Calculated properties

According to SevenNet-l3i5 (machine-learned potential), the neutral point defect Vac(O) (next to 2 Zr) in Pb2ZrTiO6 [Pmm2, No. 25] (30-atom cell, from the pure elements) has a formation energy E_f of 5.22 eV. According to PBEsol, the neutral point defect Fe(Co) in Heusler FeCo2Ge [Fm-3m, No. 225] (32-atom cell, from the pure elements) has a formation energy E_f of -0.20 eV. According to LDA, a neutral N vacancy (next to 3 Si) in Zr3Si3N8 [R3] (28-atom cell, from the pure elements) (remark: doubtful: it includes the strain energy of another functional's geometry) has a formation energy E_f of 5.37 eV. At the PBEsol level, the neutral point defect Vac(Ge) (3-fold site) in SnSi4C3Ge2 [P3m1, No. 156] (30-atom cell, from the pure elements) (remark: doubtful) shows a formation energy E_f of -0.84 eV.